PBEsol gives a nanosheet of BiSBr (bismuth sulfobromide) an effective mass of electrons of 0.14 mₑ.
r2SCAN+D3(BJ) predicts that AlIn₂O₆Sc (Cm, no. 8) has an effective mass of electrons of 0.34 mₑ.